Calculated properties

* orthorhombic SrRhAl2 [Cmcm, no. 63]: r²SCAN magnetic moment per atom 0.00 μB/atom